* Pt4AlTlP3I3 (P3m1, trigonal): PW91 (remark: doubtful: it includes the strain energy of another functional's geometry) mixing energy relative to Pt4Tl2P3I3 and Pt4Al2P3I3 in the P3m1 structure 34.16 meV per atom